First-principles data

Al2Ga2N5Sc [P1] / PBE / average volume per atom 9.7 A^3/atom
NbSi [Cmmm] / PBEsol / density of states within about 0.2 eV of the Fermi energy 0.516 states/eV per atom
ScAlN2 [P3m1] / PBE / average volume per atom 10.0 A^3/atom
TiSn2SiO8 [P3m1] / PBEsol / lattice parameter a 5.875 Å / unit-cell edge length c 9.763 Å / mass per unit volume 2.511 g/cm3 / average nearest-neighbor distance 1.738 Å / minimum first-shell coordination distance d_min of Ti 1.774 Å / maximum distance from Ti to its first-shell neighbors 1.805 Å